Computed values

With rev-vdW-DF2//r2SCAN+rVV10, we obtain for the etch step (*O)3Si(CH3) + HF(g) + H2O(g) → (*O)3SiF + CH4(g) + H2O(g) (HF replacing CH3, with H2O as the proton's relay) on amorphous SiO$_2$ with a surface Si-CH$_3$ density of 4.1 nm⁻² (initial d(Si-O) = 1.61, 1.64, 1.66 Å and d(Si-C) = 1.84 Å at the reacting Si, 1.84 Å bond broken, cell area 1.45 nm²) (remark: not checked against measurements; one patch of a glass that a learned potential made; one site of one small amorphous model) a simultaneous adsorption energy of both reactant molecules (below zero when bound) of -0.96 eV.

Calculations on the etch step (*Si)3Si(OH) + H2O(g) + H2O(g) → (*Si)2Si(OH)2 + *SiH + H2O(g) (H2O breaking the Si-Si back bond, with a second H2O as the proton's relay) on H-covered Si(111) with one adatom bound to each topmost Si (1.15 nm² surface cell) with rev-vdW-DF2//r2SCAN+rVV10 (remark: not checked against measurements) yield a simultaneous adsorption energy of both reactant molecules (below zero when bound) of -0.86 eV, an E(separated products) − E(separated reactants) of -0.01 eV, a reaction energy ΔE at the most favourable site found (isolated reactants to isolated products) of -0.10 eV, an energy of the adsorbed products relative to the separated reactants of -0.27 eV and a desorption energy of the gas-phase product of 0.26 eV.